Calculated properties

Q: What does DFT-HSE06 give for phosphorus replacing aluminum in wurtzite aluminium nitride (P63mc) (charge -3, spin 1/2, about C1 symmetry, nucleus: Al with 4 N at 1.82 to 1.89 Å, 3.13 Å from the atom with the most spin) (remark: this charge is never the stable one; the isotropic part lacks core polarization)?
A: The ²⁷Al isotropic hyperfine coupling constant is 41.6 MHz and the ²⁷Al anisotropic hyperfine constant b (A∥ = a + 2b) is 2.59 MHz.

Q: What does DFT-HSE06 give for C on O's site next to N on O's site in α-Al2O3 (R-3c) (charge 0, spin 1/2, about C1 symmetry, nucleus: Al with 5 O at 1.87 to 2.00 Å and 1 C at 2.04 Å, 2.04 Å from the atom with the most spin) (remark: the isotropic part lacks core polarization)?
A: The ²⁷Al isotropic hyperfine coupling constant is 41.3 MHz and the ²⁷Al anisotropic hyperfine constant b (A∥ = a + 2b) is 6.21 MHz.